First-principles data

crystal	space group	case	functional	remark	result
perovskite SrUO3	-	(101)-oriented surface	r2SCAN	may be polar	surface energy 0.8 J/m²
H-type La2Si2O7	-	neutral O monovacancy, O-rich	r2SCAN	-	formation energy 5.7 eV
CaHf4N5	#166	-	r2SCAN	-	volume 12 Å³ per atom
CdI2-type HfSe2	-	-	r²SCAN+D4	-	bulk modulus 31 GPa
Ca7PbMg24O32	#69	-	r²SCAN0	-	density 3.94 g/cm³; energy above competing phases 144 meV/atom
Ti3Rh5	Pbam	(201) surface	r2SCAN	on (201), next to Rh and Ti	energy of H2O's fragments side by side in r2SCAN -2.23 eV
Ba2Ta8O11	#139	-	r2SCAN	-	volume 14 Å³ per atom
LiMg2Ag2	#139	-	r2SCAN	-	density 5.02 g/cm³; energy above competing phases 44 meV/atom; cohesive energy 2.30 eV/atom; states at Fermi level 0.31 per eV per atom
Ti6CO2	#162	(2-1-12)-oriented surface	r2SCAN	-	work function 3.4 eV
CeRu2CP	#63	-	r2SCAN	-	density 8.47 g/cm³; energy above competing phases -23 meV/atom; cohesive energy 6.25 eV/atom; states at Fermi level 0.42 per eV per atom
Ta5Mo	#123	-	r²SCAN+rVV10	-	density 15.90 g/cm³; energy above competing phases 15 meV/atom; cohesive energy 8.02 eV/atom; states at Fermi level 1.04 per eV per atom
Ta3Al	Cmcm	(221) surface	LDA	-	surface energy 2.6 J/m²
PbC2O4	#2	-	DD-RSH-CAM with spin-orbit coupling	-	calculated excess of the least direct gap over the band gap by DD-RSH-CAM 0.02 eV
LuSeBr	#59	-	HSE06	-	calculated band gap 3.1 eV
Ca2ZnP2	#36	(011)-oriented surface	r2SCAN	may be polar	surface energy 0.9 J/m²
ordered Mg0.25Cd0.25Zn0.5Te	#121	-	r²SCAN+rVV10	-	density 5.18 g/cm³; energy above competing phases 16 meV/atom; cohesive energy 2.69 eV/atom